crystal, symmetry, system, method, computed E_gap [eV], lab value
Ta₂O₅, "Cmmm, no. 65", -, vdW-DF, 2.17, Ta2O5 (phase not stated): band gap 4.0 eV (n-type)
(110) MoWGeSi₃ surface, "P4mm, no. 99", slab thickness = 9.2 Å, GGA-PBE, 0.00, -
(101̄0) 2H-Si₀.₅Ge₀.₅ surface, -, "slab thickness 10.2 Å, H-passivated", HSE06@PBE, 1.47, "Si0.5Ge0.5 (alloy, amorphous): optical gap 1.45 eV (film, hydrogenated a-Si,Ge:H, about 50 at.% Ge, glow discharge, Tauc plot)"
MgSiAs2, -, "(11-20) film, about 10 Å thick (on the ordered crystal's own axes), with Bi for the outermost As", HSE, 0.73, -
(112̄0) ZnBe₃S₂Te₂ surface, "R3m, no. 160", slab thickness = 7.7 Å, vdW-DF-cx, 2.21, -
Zn₂HgCdS₄, "Pm, no. 6", -, GGA-PBEsol, 0.76, -
Zr₃HfSe₄S₄, "C2, no. 5", -, GFN1-xTB (tight binding), 0.71, -
In3Ga3Se4Te2, Cm, -, HSE06@PBE, 0.97, -